DFT results

Formula, Symmetry, Method, Result
Ni3VTe2Se2, Cmm2, r²SCAN, states at Fermi level with spin-orbit coupling 0.53 per eV per atom
monoclinic Bi2Y4TeSe, P2/m, r2SCAN+rVV10, states at Fermi level with spin-orbit coupling 0.40 per eV per atom
InSnSb, R3m, r2SCAN+rVV10, states at Fermi level with spin-orbit coupling 0.40 per eV per atom
tetragonal Sn3Pd4Ca2Ge, P-4m2, r²SCAN, states at Fermi level with spin-orbit coupling 0.43 per eV per atom
HfTaSe4, C2/m, r2SCAN+rVV10, states at Fermi level with spin-orbit coupling 0.35 per eV per atom
orthorhombic PdNiHf, Amm2, r²SCAN, states at Fermi level with spin-orbit coupling 0.42 per eV per atom
orthorhombic IrTi, Cmcm, r²SCAN, states at Fermi level with spin-orbit coupling 0.71 per eV per atom; cohesive energy with spin-orbit coupling 6.47 eV/atom
monoclinic NbTa3C, C2/m, r²SCAN, states at Fermi level with spin-orbit coupling 0.61 per eV per atom; cohesive energy with spin-orbit coupling 7.64 eV/atom
tetragonal Ir3CoLa2Si4, P-4m2, r²SCAN, states at Fermi level with spin-orbit coupling 0.38 per eV per atom; cohesive energy with spin-orbit coupling 6.01 eV/atom
cubic PtIrMg6Sr2, Fm-3m, r²SCAN, states at Fermi level with spin-orbit coupling 0.40 per eV per atom
Sr5PdAu2, I4/mcm, r²SCAN, states at Fermi level with spin-orbit coupling 0.63 per eV per atom
hexagonal Sn2Zn3CuPt, P63/mmc, r²SCAN, states at Fermi level with spin-orbit coupling 0.24 per eV per atom
TaW, Cmme, r²SCAN, states at Fermi level with spin-orbit coupling 0.72 per eV per atom; cohesive energy with spin-orbit coupling 7.60 eV/atom
tetragonal SnCuCa2, P4/mmm, r²SCAN, states at Fermi level with spin-orbit coupling 0.44 per eV per atom
HfCr2CP, Cmcm, r²SCAN, states at Fermi level with spin-orbit coupling 0.42 per eV per atom; cohesive energy with spin-orbit coupling 5.34 eV/atom
Sr5Pt2Zn5, C2/m, r²SCAN, states at Fermi level with spin-orbit coupling 0.59 per eV per atom